Relaxed structures from a DFT study of an As vacancy near the interface of HfO2 on Ga-terminated GaAs(001)

They can include metastable forms and reference structures, such as a clean host or a free molecule. Learned potentials proposed many of the starting structures, and made any amorphous part.

A periodic cell (As39Ga48H2Hf38O87, charge -3), relaxed in r2SCAN:
214
Lattice="11.3358 0 0 0 11.3358 0 0.2078 -0.655 27.7449" pbc="T T T"
Ga 8.323 0.367 0.203
Ga 5.507 8.333 0.227
Ga 3.38 10.879 0.198
Ga 11.078 3.065 0.347
Ga 5.936 2.706 0.438
Ga 2.525 5.557 0.444
Ga 0.424 8.18 0.558
Ga 8.699 5.598 0.77
As 7.206 9.788 1.524
As 4.365 1.301 1.659
As 9.96 1.374 1.725
As 4.222 6.886 1.752
As 1.686 9.841 1.763
As 1.363 4.08 1.889
As 7.174 4.167 1.951
As 10.148 7.057 2.003
Ga 0.143 -0.068 3.115
Ga 5.822 11.188 3.085
Ga 2.941 2.681 3.178
Ga 8.603 8.536 3.183
Ga 8.609 2.712 3.292
Ga 5.706 5.609 3.252
Ga 2.922 8.347 3.257
Ga 0.123 5.569 3.404
As 1.519 1.312 4.613
As 7.171 1.268 4.627
As 4.328 4.133 4.641
As 7.18 7.045 4.59
As 4.38 9.816 4.57
As 10.046 9.901 4.608
As 10.008 4.124 4.707
As 1.549 6.994 4.756
Ga 2.959 -0.119 6.032
Ga 8.558 5.568 6.046
Ga 8.617 -0.074 6.101
Ga 0.121 2.726 6.109
Ga 5.781 2.718 6.081
Ga 2.949 5.543 6.143
Ga 5.77 8.433 6.051
Ga 0.083 8.46 6.093
As 9.967 6.992 7.421
As 4.38 1.273 7.477
As 10.029 1.337 7.535
As 1.522 4.128 7.53
As 7.223 4.128 7.519
As 4.38 7.009 7.489
As 7.171 9.835 7.483
As 1.5 9.899 7.497
Ga 2.962 2.661 8.919
Ga 5.799 5.576 8.912
Ga 11.362 5.593 8.877
Ga 8.555 8.374 8.876
Ga 2.92 8.454 8.886
Ga 5.823 -0.081 9.003
Ga 0.088 -0.033 9.035
Ga 8.668 2.728 9.062
As 4.41 4.107 10.246
As 1.494 6.998 10.212
As 9.929 9.778 10.265
As 4.304 9.859 10.35
As 7.15 7.012 10.361
As 7.286 1.251 10.5
As 1.499 1.448 10.463
As 10.098 4.203 10.455
Ga 2.659 5.27 11.546
Ga 11.395 8.395 11.63
Ga 2.872 -0.067 11.823
Ga 5.809 2.77 11.771
Ga 0.838 3.548 11.827
Ga 8.56 5.587 11.798
Ga 5.561 8.308 11.777
Ga 8.627 10.99 12.042
As 4.06 6.786 12.994
As 1.262 9.905 13.079
As 4.286 1.463 13.223
As 7.26 4.105 13.243
As 9.987 7.02 13.183
As 6.841 9.666 13.344
Ga 10.44 -0.074 13.876
Ga 9.076 2.35 14.213
As 0.601 3.386 14.282
Ga 5.486 5.367 14.439
Ga 2.602 8.239 14.362
Ga 6.023 0.384 14.598
Ga 8.543 8.439 14.609
Ga 0.179 5.771 14.651
Ga 2.998 3.005 14.765
O 7.684 1.181 14.876
O 9.533 9.972 14.967
O 1.598 6.873 15.181
O 4.21 4.298 15.358
H 3.342 9.074 15.452
O 0.197 0.1 15.669
O 8.978 3.005 16.099
O 5.905 5.955 16.157
O 8.204 7.693 16.31
O 5.752 0.988 16.381
O 2.89 2.146 16.416
O 10.953 5.643 16.517
O 10.94 8.21 16.472
O 5.525 9.005 16.717
Hf 10.322 10.167 16.837
O 3.281 -0.275 16.996
Hf 1.557 0.749 16.971
Hf 7.752 1.554 16.955
O 3.525 7.117 17.183
O 8.777 -0.008 17.341
Hf 10.352 3.838 17.321
Hf 4.193 5.134 17.288
Hf 1.467 6.935 17.258
Hf 6.382 7.437 17.435
O 2.133 4.966 17.642
Hf 9.734 7.239 17.745
O 0.409 2.304 17.794
O 1.799 8.897 17.822
Hf 3.863 9.297 17.763
Hf 4.483 1.356 17.928
O 0.253 -0.223 18.292
O 9.13 5.268 18.296
O 4.048 3.409 18.414
O 6.492 1.941 18.641
O 9.12 2.476 18.614
O 5.405 5.938 18.702
O 10.071 9.113 18.67
O 7.895 7.653 18.822
O 0.193 7.053 18.943
O 4.899 -0.345 18.969
O 2.582 1.359 19.017
Hf 1.955 3.397 18.982
O 11.28 4.175 19.166
O 5.066 8.381 19.279
Hf 0.661 9.204 19.479
Hf 10.651 1.232 19.629
O 2.7 7.076 19.901
O 2.683 10.068 20.082
Hf 7.673 2.154 20.248
Hf 9.629 4.758 20.179
O 8.9 0.534 20.367
Hf 4.601 6.697 20.469
O 2.236 4.512 20.645
O 0.167 -0.417 20.732
Hf 7.959 8.082 20.72
Hf 4.832 9.937 20.703
O 0.877 2.047 20.799
O 7.728 4.115 20.862
Hf 2.306 0.457 21.087
O 9.81 2.79 21.051
O 9.285 6.585 21.121
O 6.789 9.73 21.13
O 5.048 4.756 21.318
Hf 1.457 6.481 21.315
O 6.536 6.81 21.338
O 0.582 8.334 21.391
O 9.291 9.416 21.539
O 11.172 5.151 21.556
O 6.756 1.187 21.773
O 3.47 2.221 21.76
O 4.42 8.327 21.906
O 4.21 -0.037 22.023
Hf 8.093 -0.369 22.151
Hf 3.394 4.13 22.273
Hf 11.327 3.178 22.376
Hf 6.711 4.976 22.418
O 3.176 6.254 22.4
Hf 11.105 9.892 22.581
O 1.645 10.79 22.754
Hf 10.059 6.324 23.074
O 9.861 0.162 23.179
Hf 4.758 1.472 23.328
O 1.654 3.924 23.293
O 8.001 6.233 23.371
O 9.968 4.241 23.536
O 0.69 6.512 23.499
O 6.393 3.057 23.562
O 10.101 8.352 23.679
Hf 4.141 7.648 23.8
O 0.368 1.95 23.933
O 7.563 10.24 23.929
O 5.561 5.632 24.034
O 3.943 3.404 24.209
O 4.362 9.808 24.353
O 3.022 1.113 24.482
O 2.33 8.32 24.547
O 6.003 7.984 24.576
Hf 2.428 10.407 24.683
O 5.913 0.736 24.839
O 0.186 10.234 24.764
Hf 10.556 0.726 25.079
Hf 1.944 2.899 25.064
O 3.342 6.123 25.198
Hf 6.17 9.873 25.226
O 9.154 2.178 25.293
Hf 7.14 2.373 25.322
O 9.651 6.313 25.297
Hf 7.399 6.548 25.288
Hf 1.399 6.569 25.38
O 7.777 4.415 25.526
Hf 9.874 4.271 25.556
O 0.616 4.591 25.589
Hf 9.927 8.796 25.585
Hf 4.752 4.707 25.678
O 7.999 8.388 26.066
O 0.519 1.822 26.415
O 9.557 10.687 26.408
O 11.446 7.938 26.537
O 5.746 3.086 26.649
O 3.097 3.879 26.649
O 2.496 10.663 26.61
O 5.857 6.245 26.696
O 7.334 0.956 27.211
O 5.073 9.269 27.15
H 8.236 5.936 27.503
O 1.794 6.325 27.506
O 10.038 3.744 27.57

A periodic cell (As39Ga48H2Hf38O87, charge -2, net moment 1 μB), relaxed in r2SCAN:
214
Lattice="11.3358 0 0 0 11.3358 0 0.2078 -0.655 27.7449" pbc="T T T"
Ga 8.315 0.369 0.236
Ga 5.523 8.321 0.238
Ga 3.377 10.88 0.209
Ga 5.936 2.703 0.442
Ga 11.085 3.062 0.373
Ga 2.534 5.549 0.449
Ga 0.427 8.176 0.575
Ga 8.707 5.599 0.782
As 7.21 9.791 1.541
As 4.369 1.304 1.662
As 9.962 1.385 1.746
As 4.227 6.888 1.756
As 1.692 9.844 1.766
As 1.374 4.085 1.901
As 7.178 4.169 1.95
As 10.152 7.062 2.013
Ga 0.16 -0.052 3.115
Ga 5.833 11.203 3.09
Ga 2.96 2.695 3.181
Ga 5.723 5.621 3.25
Ga 8.62 8.552 3.19
Ga 8.623 2.738 3.302
Ga 2.94 8.363 3.258
Ga 0.142 5.586 3.408
As 1.543 1.326 4.611
As 7.189 1.287 4.624
As 4.35 4.15 4.64
As 7.196 7.062 4.587
As 4.397 9.833 4.571
As 10.069 9.921 4.604
As 10.025 4.151 4.713
As 1.567 7.016 4.756
Ga 2.99 -0.091 6.031
Ga 8.586 5.61 6.047
Ga 5.797 8.459 6.043
Ga 8.646 -0.047 6.086
Ga 0.148 2.746 6.093
Ga 5.815 2.746 6.069
Ga 2.976 5.569 6.129
Ga 0.113 8.494 6.085
As 9.988 7.054 7.421
As 4.431 1.297 7.468
As 10.06 1.358 7.522
As 1.548 4.151 7.506
As 7.259 4.158 7.507
As 4.407 7.037 7.474
As 1.53 9.931 7.496
As 7.204 9.868 7.47
Ga 11.389 5.628 8.827
Ga 3.007 2.691 8.876
Ga 5.84 5.616 8.883
Ga 8.587 8.444 8.888
Ga 2.965 8.492 8.865
Ga 0.123 -0.002 9.023
Ga 5.883 -0.044 8.996
Ga 8.711 2.763 9.033
As 4.457 4.137 10.199
As 1.528 7.023 10.155
As 7.184 7.055 10.338
As 9.966 9.841 10.307
As 4.357 9.898 10.327
As 1.55 1.486 10.421
As 10.134 4.246 10.408
As 7.358 1.294 10.507
Ga 2.703 5.303 11.47
Ga 11.417 8.368 11.587
Ga 5.832 2.794 11.726
Ga 0.879 3.582 11.73
Ga 2.934 -0.017 11.776
Ga 8.601 5.631 11.751
Ga 5.644 8.384 11.762
Ga 8.747 -0.215 12.115
As 4.101 6.845 12.915
As 1.375 9.839 12.984
As 4.338 1.495 13.184
As 7.198 4.225 13.195
As 10.015 7.009 13.173
As 6.961 9.722 13.351
Ga 10.688 -0.311 13.906
As 0.539 3.271 14.107
Ga 8.883 2.592 14.214
Ga 2.63 8.193 14.32
Ga 5.429 5.454 14.421
Ga 6.06 0.404 14.578
Ga 0.155 5.66 14.608
Ga 2.998 3.008 14.701
Ga 8.597 8.407 14.656
O 7.724 1.23 14.843
O 9.641 9.895 14.992
O 1.585 6.803 15.082
O 4.12 4.396 15.296
H 3.299 9.042 15.439
O 0.259 0.059 15.613
O 8.954 3 16.119
O 5.84 6.051 16.142
O 3.09 2.02 16.251
O 8.188 7.677 16.344
O 5.803 0.914 16.383
O 10.929 5.579 16.465
O 10.917 8.154 16.478
O 5.475 9.056 16.797
Hf 1.547 0.871 16.927
Hf 10.379 10.179 16.905
Hf 7.779 1.467 16.977
O 3.223 -0.268 17.074
Hf 1.393 6.991 17.143
O 0.709 2.719 17.233
Hf 4.165 5.214 17.249
O 3.45 7.21 17.209
O 8.682 -0.187 17.256
Hf 10.345 3.811 17.321
Hf 6.366 7.499 17.465
O 2.135 5.085 17.635
Hf 9.726 7.245 17.803
O 1.683 8.958 17.785
Hf 3.78 9.311 17.834
Hf 4.474 1.357 17.868
O 11.368 0.204 18.189
O 4.032 3.435 18.29
O 9.176 5.263 18.359
O 6.487 1.926 18.626
O 9.124 2.314 18.601
O 5.337 5.995 18.703
O 10.231 9.119 18.709
Hf 1.954 3.479 18.862
O 0.191 6.942 18.897
O 7.904 7.732 18.86
O 2.458 1.452 18.955
O 4.855 -0.27 19.05
O 11.213 3.835 19.233
O 5.026 8.402 19.33
Hf 0.793 8.971 19.614
Hf 10.568 1.138 19.823
O 2.562 7.271 20.038
O 2.677 10.036 20.044
Hf 9.59 4.685 20.221
Hf 7.614 2.099 20.269
O 8.811 0.445 20.437
Hf 4.517 6.721 20.501
O 2.244 4.553 20.585
Hf 4.847 9.952 20.737
O 0.165 10.743 20.667
O 7.677 4.081 20.838
Hf 7.92 8.041 20.786
O 0.788 1.876 21.023
Hf 2.287 0.415 21.096
O 9.707 2.727 21.122
O 9.239 6.526 21.127
O 6.76 9.687 21.235
O 5.024 4.741 21.306
O 6.456 6.793 21.34
Hf 1.44 6.391 21.453
O 0.458 8.187 21.504
O 11.139 5.088 21.555
O 9.234 9.375 21.618
O 3.482 2.172 21.693
O 6.687 1.136 21.8
O 4.384 8.329 21.937
O 4.147 -0.086 22.082
Hf 8.052 -0.403 22.25
Hf 3.379 4.057 22.22
Hf 11.261 3.12 22.436
Hf 6.677 4.962 22.419
O 3.204 6.205 22.428
Hf 11.064 9.853 22.612
O 1.607 10.749 22.738
Hf 10.033 6.31 23.089
O 9.871 0.162 23.174
O 1.635 3.879 23.241
Hf 4.74 1.448 23.334
O 7.974 6.241 23.361
O 0.68 6.434 23.526
O 6.384 3.05 23.561
O 9.915 4.238 23.556
O 10.101 8.321 23.732
Hf 4.144 7.634 23.826
O 0.34 1.952 24.007
O 5.559 5.632 24.043
O 7.622 10.243 24.061
O 3.925 3.396 24.182
O 4.347 9.783 24.39
O 2.995 1.1 24.469
O 2.304 8.298 24.534
O 6.013 7.989 24.585
Hf 2.41 10.391 24.681
O 5.892 0.719 24.833
O 11.509 10.224 24.777
Hf 10.55 0.704 25.132
Hf 1.932 2.899 25.067
O 3.339 6.119 25.221
O 9.141 2.158 25.312
Hf 7.13 2.359 25.325
O 9.632 6.289 25.304
Hf 7.39 6.528 25.298
Hf 6.142 9.862 25.281
Hf 1.395 6.562 25.407
O 7.762 4.396 25.532
Hf 9.86 4.255 25.577
O 0.615 4.568 25.585
Hf 9.9 8.781 25.63
Hf 4.746 4.692 25.675
O 7.989 8.344 26.124
O 0.522 1.795 26.45
O 9.568 10.669 26.461
O 5.733 3.069 26.645
O 3.093 3.868 26.647
O 11.435 7.921 26.554
O 2.503 10.639 26.603
O 5.848 6.229 26.7
O 7.321 0.939 27.213
O 5.086 9.268 27.169
H 8.244 5.922 27.502
O 1.787 6.31 27.517
O 10.047 3.741 27.587

A periodic cell (As39Ga48H2Hf38O87, charge -2, net moment 1 μB), relaxed in r2SCAN:
214
Lattice="11.3358 0 0 0 11.3358 0 0.2078 -0.655 27.7449" pbc="T T T"
Ga 8.284 0.364 0.222
Ga 5.484 8.329 0.244
Ga 3.345 10.866 0.205
Ga 5.897 2.687 0.434
Ga 11.048 3.051 0.37
Ga 2.494 5.544 0.456
Ga 0.384 8.164 0.572
Ga 8.664 5.586 0.768
As 7.169 9.78 1.523
As 4.326 1.283 1.649
As 9.916 1.374 1.733
As 4.185 6.879 1.741
As 1.652 9.826 1.755
As 1.322 4.065 1.888
As 7.135 4.154 1.932
As 10.101 7.044 2
Ga 5.774 11.166 3.085
Ga 0.098 11.251 3.099
Ga 2.893 2.656 3.166
Ga 5.665 5.591 3.236
Ga 8.553 8.518 3.181
Ga 8.567 2.715 3.297
Ga 2.882 8.332 3.255
Ga 0.069 5.547 3.401
As 1.469 1.286 4.593
As 7.128 1.253 4.599
As 4.274 4.118 4.599
As 7.125 7.031 4.578
As 4.337 9.791 4.573
As 10.01 9.879 4.577
As 9.943 4.132 4.723
As 1.511 6.96 4.729
Ga 5.722 2.704 6.022
Ga 11.376 8.42 6.048
Ga 2.888 11.178 6.023
Ga 8.578 -0.095 6.052
Ga 0.083 2.716 6.078
Ga 2.913 5.517 6.122
Ga 8.482 5.582 6.076
Ga 5.708 8.386 6.061
As 4.315 1.275 7.408
As 9.941 7 7.425
As 7.143 9.807 7.435
As 9.981 1.319 7.473
As 1.486 4.109 7.498
As 7.068 4.15 7.49
As 4.307 6.966 7.512
As 1.47 9.79 7.471
Ga 5.718 -0.128 8.87
Ga 11.401 -0.1 8.9
Ga 2.97 2.689 8.892
Ga 8.557 2.749 8.893
Ga 11.394 5.621 8.86
Ga 8.525 8.389 8.875
Ga 5.631 5.521 9.021
Ga 2.797 8.305 8.965
As 1.519 1.309 10.263
As 7.141 1.291 10.276
As 10.014 4.16 10.257
As 7.123 7.006 10.337
As 4.316 9.769 10.277
As 9.91 9.832 10.265
As 1.529 6.765 10.397
As 4.171 4.13 10.452
Ga 11.395 8.331 11.482
Ga 2.95 -0.094 11.682
Ga 5.705 2.7 11.673
Ga 0.46 3.083 11.689
Ga 8.558 5.521 11.665
Ga 8.515 -0.1 11.779
Ga 5.639 8.354 11.811
Ga 2.406 4.605 12.495
As 10.208 1.476 12.787
As 1.495 9.67 12.897
As 4.192 6.773 12.979
As 7.153 4.18 13.114
As 9.845 7.134 13.07
As 4.275 1.398 13.185
As 6.945 9.864 13.268
Ga 11.137 10.951 13.98
Ga 8.649 2.62 14.183
Ga 2.864 8.221 14.362
Ga 5.619 5.547 14.49
Ga 5.971 0.41 14.598
Ga 8.54 8.636 14.601
Ga 3.179 3.244 14.652
O 7.612 1.268 14.878
O 9.785 9.997 14.902
Ga 11.186 6.797 14.964
O 1.689 6.933 15.187
O 4.527 4.333 15.454
H 3.366 9.199 15.481
O 0.514 -0.059 15.685
O 9.024 3.01 16.025
O 3.108 2.177 16.219
O 6.083 6.119 16.221
O 5.801 0.924 16.427
O 8.316 7.887 16.355
O 11.034 8.148 16.367
O 10.884 5.655 16.451
O 5.611 9.17 16.782
Hf 1.631 1 16.939
Hf 10.418 10.262 16.872
Hf 7.788 1.511 16.959
O 3.291 -0.152 17.072
O 0.721 2.85 17.102
O 8.717 -0.135 17.201
Hf 1.637 7.019 17.25
O 3.661 7.242 17.206
Hf 10.343 3.862 17.293
Hf 4.371 5.218 17.306
Hf 6.464 7.601 17.497
O 2.302 5.124 17.622
Hf 9.809 7.276 17.801
O 1.838 8.988 17.807
Hf 3.916 9.432 17.779
Hf 4.52 1.438 17.887
O 11.342 0.343 18.13
O 4.114 3.475 18.375
O 9.203 5.336 18.37
O 6.521 1.975 18.621
O 9.137 2.4 18.558
O 10.371 9.16 18.6
Hf 1.985 3.554 18.838
O 5.481 6.048 18.763
O 2.44 1.533 18.928
O 0.27 6.986 18.876
O 8.01 7.793 18.881
O 4.878 -0.222 19.055
O 11.249 3.867 19.198
O 5.07 8.46 19.319
Hf 0.901 9.019 19.617
Hf 10.592 1.181 19.811
O 2.587 7.294 20.004
O 2.711 10.095 20.086
Hf 9.609 4.713 20.217
Hf 7.642 2.143 20.265
O 8.829 0.48 20.392
Hf 4.559 6.765 20.506
O 2.26 4.589 20.57
O 0.198 10.779 20.626
O 7.697 4.124 20.845
Hf 7.938 8.063 20.814
Hf 4.859 9.995 20.752
O 0.793 1.905 21.036
Hf 2.293 0.46 21.134
O 9.722 2.759 21.093
O 9.266 6.552 21.134
O 6.777 9.716 21.231
O 5.033 4.777 21.309
Hf 1.448 6.42 21.443
O 6.469 6.826 21.369
O 11.157 5.105 21.542
O 0.505 8.233 21.483
O 9.261 9.414 21.579
O 3.487 2.205 21.692
O 6.722 1.175 21.777
O 4.391 8.364 21.93
O 4.166 -0.047 22.101
Hf 8.066 -0.363 22.229
Hf 3.387 4.09 22.221
Hf 11.264 3.14 22.442
Hf 6.679 4.972 22.439
O 3.208 6.24 22.417
Hf 11.067 9.877 22.596
O 1.605 10.787 22.74
O 9.882 0.19 23.146
Hf 10.035 6.317 23.096
O 1.635 3.902 23.229
Hf 4.728 1.485 23.362
O 7.974 6.26 23.362
O 9.904 4.25 23.543
O 0.683 6.458 23.508
O 6.37 3.058 23.558
O 10.098 8.341 23.702
Hf 4.138 7.657 23.828
O 0.34 1.969 24.002
O 5.553 5.642 24.049
O 7.611 10.269 24.026
O 3.913 3.423 24.181
O 4.342 9.796 24.393
O 2.991 1.122 24.477
O 2.294 8.319 24.526
O 6.011 8.003 24.572
Hf 2.408 10.405 24.688
O 5.887 0.729 24.828
O 11.497 10.237 24.758
Hf 10.546 0.721 25.132
Hf 1.922 2.923 25.069
O 3.331 6.146 25.218
O 9.132 2.168 25.293
Hf 7.121 2.368 25.333
O 9.633 6.301 25.293
Hf 7.383 6.544 25.302
Hf 6.149 9.872 25.275
Hf 1.385 6.578 25.407
O 7.753 4.404 25.514
Hf 9.848 4.263 25.574
O 0.601 4.581 25.564
Hf 9.9 8.802 25.609
Hf 4.734 4.715 25.691
O 7.985 8.371 26.093
O 0.502 1.803 26.44
O 9.551 10.684 26.439
O 11.425 7.939 26.538
O 5.715 3.08 26.637
O 3.072 3.882 26.639
O 2.471 10.648 26.6
O 5.837 6.243 26.693
O 5.053 9.264 27.144
O 7.293 0.938 27.186
H 8.222 5.912 27.468
O 1.742 6.298 27.504
O 10.014 3.734 27.567

A periodic cell (As39Ga48H2Hf38O87, charge -1), relaxed in r2SCAN:
214
Lattice="11.3358 0 0 0 11.3358 0 0.2078 -0.655 27.7449" pbc="T T T"
Ga 8.29 0.356 0.244
Ga 5.503 8.313 0.249
Ga 3.346 10.848 0.205
Ga 5.895 2.67 0.441
Ga 11.036 3.048 0.379
Ga 2.49 5.539 0.47
Ga 0.37 8.151 0.58
Ga 8.654 5.572 0.766
As 7.17 9.768 1.549
As 4.315 1.27 1.658
As 4.185 6.875 1.75
As 9.915 1.37 1.758
As 1.643 9.815 1.762
As 1.311 4.054 1.905
As 7.127 4.144 1.942
As 10.089 7.025 2.011
Ga 0.093 11.233 3.105
Ga 5.76 11.155 3.091
Ga 2.877 2.634 3.174
Ga 5.653 5.578 3.238
Ga 8.549 8.499 3.194
Ga 8.555 2.708 3.304
Ga 2.874 8.324 3.255
Ga 0.05 5.528 3.411
As 7.115 1.245 4.604
As 1.461 1.256 4.619
As 4.255 4.106 4.603
As 7.107 7.017 4.593
As 4.321 9.781 4.59
As 10.008 9.861 4.592
As 9.92 4.12 4.749
As 1.502 6.946 4.726
Ga 8.563 -0.111 6.041
Ga 5.701 2.694 6.01
Ga 11.372 8.392 6.046
Ga 0.063 2.687 6.08
Ga 2.891 5.508 6.116
Ga 8.448 5.569 6.09
Ga 5.698 8.383 6.068
Ga 2.877 11.15 6.057
As 4.311 1.275 7.421
As 9.911 7 7.427
As 7.132 9.809 7.444
As 9.961 1.286 7.478
As 1.466 4.096 7.491
As 7.022 4.135 7.508
As 4.303 6.94 7.518
As 1.468 9.723 7.514
Ga 11.31 5.553 8.815
Ga 11.365 -0.167 8.885
Ga 5.718 -0.119 8.875
Ga 2.972 2.708 8.878
Ga 8.512 2.718 8.866
Ga 8.502 8.389 8.881
Ga 2.862 8.273 9.011
Ga 5.603 5.522 9.055
As 1.51 1.272 10.171
As 9.914 4.148 10.233
As 7.126 1.299 10.313
As 7.112 7.012 10.342
As 4.355 9.781 10.317
As 9.889 9.808 10.3
As 1.376 6.778 10.367
As 4.092 4.159 10.505
Ga 0.388 2.993 11.495
Ga 2.849 -0.138 11.62
Ga 11.273 8.286 11.607
Ga 5.734 2.79 11.679
Ga 8.575 5.604 11.698
Ga 8.555 -0.075 11.804
Ga 5.729 8.407 11.855
Ga 1.902 4.939 12.116
As 10.247 1.49 12.853
As 4.205 6.889 12.948
As 1.48 9.67 12.875
As 4.423 1.264 13.118
As 7.154 4.226 13.142
As 9.992 6.913 13.21
As 7.139 9.798 13.345
Ga 11.202 10.954 14.051
Ga 8.666 2.668 14.211
Ga 0.667 5.798 14.283
Ga 5.557 5.612 14.448
Ga 2.924 8.344 14.369
Ga 6.112 0.267 14.732
Ga 8.785 8.465 14.715
Ga 3.73 2.793 14.776
O 7.65 1.304 14.906
O 9.892 9.949 14.946
O 1.679 7.146 15.092
O 4.32 4.407 15.325
H 3.39 9.354 15.465
O 0.646 -0.117 15.735
O 9.14 2.998 16.022
O 11.367 5.319 16.073
O 5.946 6.103 16.208
O 3.249 1.994 16.28
O 8.23 7.839 16.422
O 5.908 0.821 16.523
O 10.854 8.054 16.523
O 5.501 9.107 16.83
Hf 10.565 10.165 16.929
Hf 7.933 1.491 17
Hf 1.741 0.872 17.077
Hf 1.376 6.961 17.097
O 8.871 -0.165 17.19
O 0.856 2.717 17.16
Hf 10.54 3.872 17.192
O 3.457 7.236 17.152
O 3.424 -0.24 17.323
Hf 4.263 5.258 17.293
Hf 6.439 7.59 17.495
O 2.24 5.131 17.665
O 1.646 8.974 17.74
Hf 3.755 9.206 17.823
Hf 4.65 1.416 18.035
Hf 9.707 7.39 17.989
O 11.466 0.241 18.209
O 9.333 5.332 18.221
O 4.133 3.489 18.315
O 6.651 2.073 18.585
O 9.256 2.328 18.553
O 5.356 6.105 18.741
O 10.329 9.198 18.77
Hf 2.022 3.537 18.881
O 0.204 6.932 18.886
O 2.535 1.528 19.016
O 7.887 7.854 18.97
O 11.316 3.909 19.148
O 4.997 8.511 19.355
O 5.024 0.128 19.477
Hf 0.906 8.976 19.662
Hf 10.608 1.124 19.821
O 2.749 10.082 20.02
Hf 9.659 4.705 20.131
O 2.547 7.343 20.05
Hf 7.696 2.132 20.295
O 8.85 0.443 20.423
O 2.297 4.596 20.594
Hf 4.513 6.771 20.558
O 0.243 10.742 20.676
O 7.739 4.135 20.824
Hf 4.878 10.017 20.815
Hf 7.918 8.048 20.918
O 0.81 1.889 21.03
Hf 2.325 0.446 21.122
O 9.749 2.757 21.051
O 9.284 6.538 21.059
O 5.036 4.755 21.304
O 6.427 6.805 21.373
O 6.766 9.694 21.356
O 11.154 5.077 21.524
Hf 1.445 6.39 21.476
O 0.464 8.184 21.516
O 9.258 9.403 21.638
O 3.498 2.186 21.732
O 6.795 1.197 21.827
O 4.374 8.35 21.98
O 4.13 -0.092 22.21
Hf 8.087 -0.36 22.286
Hf 3.406 4.075 22.256
Hf 11.263 3.119 22.442
Hf 6.684 4.946 22.424
O 3.22 6.224 22.433
Hf 11.083 9.864 22.624
O 1.619 10.773 22.758
Hf 10.038 6.303 23.069
O 9.917 0.204 23.152
O 1.631 3.889 23.224
O 7.979 6.279 23.312
Hf 4.688 1.461 23.413
O 9.902 4.239 23.533
O 0.682 6.416 23.517
O 6.342 3.061 23.577
O 10.117 8.312 23.727
Hf 4.151 7.647 23.861
O 0.334 1.976 24.026
O 5.563 5.641 24.052
O 7.688 10.287 24.113
O 3.895 3.42 24.217
O 2.978 1.117 24.535
O 6.051 8.01 24.544
O 2.28 8.3 24.529
O 4.348 9.763 24.463
Hf 2.414 10.386 24.696
O 5.893 0.707 24.845
O 11.492 10.228 24.777
Hf 10.548 0.712 25.147
Hf 1.908 2.929 25.091
O 3.331 6.134 25.239
O 9.125 2.158 25.298
Hf 7.116 2.356 25.329
O 9.614 6.281 25.277
Hf 7.389 6.535 25.278
Hf 6.18 9.857 25.305
Hf 1.382 6.577 25.415
O 7.746 4.4 25.498
Hf 9.842 4.252 25.564
O 0.597 4.574 25.577
Hf 9.887 8.801 25.621
Hf 4.741 4.707 25.702
O 7.977 8.353 26.122
O 0.498 1.798 26.46
O 9.568 10.677 26.477
O 5.723 3.068 26.649
O 11.403 7.916 26.551
O 2.45 10.613 26.618
O 3.08 3.879 26.667
O 5.848 6.247 26.689
O 7.29 0.915 27.209
O 5.072 9.255 27.171
H 8.213 5.898 27.476
O 1.736 6.29 27.518
O 10.004 3.724 27.569
